Calculated properties

formula  symmetry  case  method  remark  calculated electronic band gap [eV]
InSnSb  F-43m  -  HSE06  -  0.00
BaAgGa3  I4mm  +2.4% biaxial strain in the (001) plane, other dimensions held  r2SCAN+D3(BJ)  -  0.00
SeTe2  P1  -  HSE06+D3  doubtful: the cells may differ in a second way, such as a distortion that only some of them made, so their differences needn't come from the stated change  1.16
Be2Si2P3As  C2  -  HSE06  -  1.70
GeSi2  I41/amd  +0.8% biaxial strain in the (001) plane  r2SCAN  -  0.55
TaNb6Zn  Pm-3  -  HSE06  -  0.00
Li2Zn2AsP  Cm  -1.2% uniaxial strain along [100]  PBEsol  -  0.75
Cd2Zn2SSe3  Amm2  -  CAM-B3LYP  -  4.32